With DFT-HSE06, we obtain for L12 TiIr3 (Pm-3m) a density of electronic states g(E) within roughly 0.2 eV on either side of the Fermi level of 0.486 states/eV per atom and an average Fermi velocity of 5.750 10⁵ m/s.